Calculated properties

[harmonic transition-state theory on r2SCAN+rVV10//rev-vdW-DF2] bond-breaking step H2O* → OH* + H* on oxygen-precovered rhodium (111), 7.9 O nm⁻², 1.01 nm² cell (remark: the same calculation in rev-vdW-DF2 missed its lab check on clean surfaces' barriers; the barrier may be too high, as the path starts above the reactants' lowest state; the layer rearranges into a higher form than its reference, and a lower one may exist; the search may have missed a lower arrangement of the layer; the slab's lower magnetic state isn't used): log10 of the probability of reaction per impinging gas molecule at 300 °C, provided the layer does not block it = -15.7
[harmonic transition-state theory on rev-vdW-DF2] reaction Ru(EtCp)(dmpd)* → Ru(dmpd)* + (EtCp)* on Ru(0001) precovered with 10.1 H per nm², 1.59 nm² cell, dmpd: 2,4-dimethylpentadienyl (remark: this method missed its lab check on clean surfaces' barriers; the layer rearranges into a higher form than its reference, and a lower one may exist; the search may have missed a lower arrangement of the layer; any barrier to entering the layer is left out; DFT didn't follow the whole path; the saddle is mainly another motion than the bond's breaking; may be too fast, as any rise to the separated fragments isn't counted): log10 of the probability of reaction per impinging gas molecule at 300 °C, provided the layer does not block it = -6.2
[harmonic transition-state theory on rev-vdW-DF2] the reaction MoO2Cl2* → MoO2Cl* + Cl* on Mo(110) precovered with 3.6 C2H5 per nm², 1.12 nm² cell (remark: this method missed its lab check on clean surfaces' barriers; no saddle, and the path may rise further; may be too fast, as any rise to the separated fragments isn't counted): log10 of the probability of reaction per impinging gas molecule at 300 °C, provided the layer does not block it = 0.0